Computed values

r2SCAN+rVV10 with HSE06 band edges gives P2_13 RuSi(100) grown on P-3m1 BaMg2Bi2(10-11) (remark: this method missed its lab check) a barrier height for holes going from RuSi to BaMg2Bi2 of -0.57 eV. r2SCAN+rVV10 with HSE06 band edges predicts that R-3m Bi2Te2Se(0001) grown on P6_3/mmc MoTe2(0001) (remark: this method missed its lab check) has a barrier height for holes going from Bi2Te2Se to MoTe2 of -0.09 eV and a barrier height for electrons going from MoTe2 to Bi2Te2Se of -1.05 eV. r2SCAN+rVV10 with HSE06 band edges predicts that Cmc2_1 Sr2Nb2O7(010) grown on Pnnm FeSe2(101) has a barrier height for holes going from Sr2Nb2O7 to FeSe2 of -2.20 eV and a barrier height for electrons going from FeSe2 to Sr2Nb2O7 of 0.41 eV. r2SCAN+rVV10 with HSE06 band edges predicts that P63/mmc SrCuAs(10-10) on Fddd BaAu2P4(001) has a barrier height for holes going from SrCuAs to BaAu2P4 of 0.80 eV and a barrier height for electrons going from BaAu2P4 to SrCuAs of 0.55 eV. r2SCAN+rVV10 with HSE06 band edges predicts that I-42d MgSiAs2(001) on P-4m2 AlInAs2(001) [zincblende (100)], fit 2 (remark: not checked against measurements) has a barrier height for holes going from MgSiAs2 to AlInAs2 of -0.20 eV and a barrier height for electrons going from AlInAs2 to MgSiAs2 of 0.16 eV. r2SCAN+rVV10 with HSE06 band edges gives I-42d CdGeAs2(101) grown on I-42d AgInS2(101), lattice match 2 (remark: this method missed its lab check) a barrier height for holes going from CdGeAs2 to AgInS2 of 0.55 eV and a barrier height for electrons going from AgInS2 to CdGeAs2 of -0.45 eV. r2SCAN+rVV10 predicts that F-43m GaP(100) grown on P-4m2 InGaP2(001) [zincblende (100)], lattice match 3 (remark: not checked against measurements) has a barrier height for holes going from GaP to InGaP2 of -0.15 eV. r2SCAN+rVV10 with dielectric-dependent hybrid r2SCAN band edges predicts that I-42d MgSiAs2(001) on F-43m InP(100), fit 2 (remark: not checked against measurements) has a barrier height for holes going from MgSiAs2 to InP of 0.03 eV.